DFT results

zinc blende gallium monoarsenide in F-43m, C substituting for As complexed with an As vacancy defect, charge -1, spin 1/2, about C1 symmetry, nucleus: As with 4 Ga at 2.44 to 2.49 Å, 2.49 Å from the atom with the most spin; PBEsol on HSE06 geometries (remark: this charge is never the stable one); ⁷⁵As NQCC: 26.1 MHz; Voronoi atomic spin population ρ: 0.053 electrons